{"compound": "ordered WS₀.₅Se₁.₅", "space_group": "P3m1, no. 156", "system": "-0.75% (0001) biaxial strain", "method": "LDA", "strain energy per atom [meV/atom]": 1.788, "half-trace of the in-plane stress tensor (compression negative) [GPa]": -2.071}
{"compound": "ordered Ga₀.₅Al₀.₅N", "space_group": "P3m1, no. 156", "method": "LDA", "calculated min. direct gap [eV]": 2.683}